DFT results

Crystal  Symmetry  Case  Theory  Result  lab value
TaNb11Si11B  Amm2  (231) surface  DFT (r2SCAN)  E_surf 1.51 J/m^2  -
Ca2Pd7ZnP3  I-4m2  (116) surface  DFT (r2SCAN)  E_surf 1.14 J/m^2  -
Tl4SeCl2  I-42d  -  r2SCAN+rVV10  formation energy -0.85 eV per atom  -
MgZn3O4  Pmn21  -  an optimally tuned hybrid (PBE-based)  tuned fraction of short-range exact exchange 28.8 %; spread of the Wannier function used for tuning 0.94 Å²  -
CuBe3  P63/mmc  -  DFT (r2SCAN)  density 4.27 g/cm^3; formation energy with respect to competing phases 51 meV/atom; E_coh per atom 3.89 eV per atom; DOS(EF) 0.20 per eV per atom  -
ScNi  Pm-3m  -  DFT (r2SCAN)  density 5.53 g/cm^3; formation energy with respect to competing phases -47 meV/atom; E_coh per atom 4.79 eV per atom; DOS(EF) 0.65 per eV per atom  -
MgAl2O4  R-3m  -  DFT (r2SCAN)  density 3.27 g/cm^3; E_coh per atom 5.98 eV per atom  MgAl2O4 (Fd-3m): cohesive energy 6.101 eV per atom; MgAl2O4 (spinel, Fd-3m): density 3.58 g/cm³ (transparent ceramic)
Cs2Ni33Ge15  P-3m1  -  r2SCAN+rVV10  density 7.45 g/cm^3; formation energy with respect to competing phases 37 meV/atom; E_coh per atom 4.73 eV per atom; DOS(EF) 0.55 per eV per atom  -